r2SCAN run on TiRuAl5 (P4/mmm) finished: density of states within about 0.2 eV of the Fermi level = 0.389 states/eV per atom
SCAN run on AuAs (P-3m1), keeping the PtAs lattice finished: density of states within about 0.2 eV of the Fermi level = 0.355 states/eV per atom, mean Fermi velocity = 8.751 10⁵ m/s
PBEsol run on CuAl2Se4 (P-42m) finished: density of states within about 0.2 eV of the Fermi level = 0.554 states/eV per atom, shear modulus (Hill average) = 18.73 GPa, Young's modulus (Hill average) = 49.51 GPa, elastic constant C11 = 61.13 GPa, elastic constant C12 = 45.30 GPa, elastic constant C13 = 33.56 GPa
r2SCAN run on LaTi2PdIr (I4mm) finished: density of states within about 0.2 eV of the Fermi level = 0.765 states/eV per atom
LDA run on Ca3InO (Pm-3m), P = 4 GPa finished: density of states within about 0.2 eV of the Fermi level = 0.767 states/eV per atom
optB86b-vdW run on VSnSSe3 (Cm) finished: density of states within about 0.2 eV of the Fermi level = 0.490 states/eV per atom, spin polarisation near the Fermi level = 71.86 %, largest spin moment on one atom = 1.212 μB
HISS run on La3CuGe3 (Imm2), biaxially strained by -3% in the (001) plane finished: density of states within about 0.2 eV of the Fermi level = 0.622 states/eV per atom, energy relative to the unstrained cell = 21.22 meV/atom, mean in-plane stress, positive in tension = -4.899 GPa
PBEsol run on SrCa4Mg (P4/mmm) finished: density of states within about 0.2 eV of the Fermi level = 1.156 states/eV per atom, shear modulus (Hill average) = 7.55 GPa, Young's modulus (Hill average) = 19.92 GPa, elastic constant C11 = 25.11 GPa, elastic constant C12 = 14.70 GPa, elastic constant C13 = 16.79 GPa
LDA run on Zr6AuSn (Pm-3) finished: density of states within about 0.2 eV of the Fermi level = 0.521 states/eV per atom
r²SCAN+SOC run on Ca2AgZn3 (R-3m) finished: density of states within about 0.2 eV of the Fermi level = 0.469 states/eV per atom
BLYP run on Nb4N5 (I4/m), +1.5% [100] uniaxial strain, lateral dimensions fixed finished: density of states within about 0.2 eV of the Fermi level = 0.241 states/eV per atom
AM05 run on L10 manganese aluminum finished: density of states within about 0.2 eV of the Fermi level = 0.559 states/eV per atom, mean Fermi velocity = 4.554 10⁵ m/s, spin polarisation near the Fermi level = -41.56 %, largest spin moment on one atom = 2.246 μB; vs measured: MnAl (τ, P4/mmm): ordered moment = 1.94 μB (for Mn)
PBEsol run on BaSi2 (barium disilicide) (P6/mmm), +0.5% uniaxial strain parallel to [11-20] finished: density of states within about 0.2 eV of the Fermi level = 0.579 states/eV per atom, mean Fermi velocity = 5.493 10⁵ m/s, energy relative to the unstrained cell = 0.075 meV/atom, uniaxial stress, positive in tension = 0.146 GPa
r²SCAN+rVV10 run on LaPdGe2Sn (I4mm) finished: density of states within about 0.2 eV of the Fermi level = 0.256 states/eV per atom
PBEsol run on CoCuW2P4 (P-3m1) finished: density of states within about 0.2 eV of the Fermi level = 0.422 states/eV per atom, shear modulus (Hill average) = 102.0 GPa, Young's modulus (Hill average) = 262.0 GPa, elastic constant C11 = 322.1 GPa, elastic constant C12 = 142.4 GPa, elastic constant C13 = 141.2 GPa
HSE06 run on BaSrCuAs2 (Cmc21), +1.5% shear strain between [001] and [010] (remark: doubtful: this method may have relaxed the cell to another structure than the given one) finished: density of states within about 0.2 eV of the Fermi level = 0.513 states/eV per atom, energy relative to the unstrained cell = 0.344 meV/atom, shear stress = 0.241 GPa